* CoPt2 (P-3m1): r²SCAN G 93 GPa, Young's modulus 248 GPa
* Zn3Si7P6 (I-43m): HSE06 calculated smallest direct band-gap energy E$_g$,dir 1.63 eV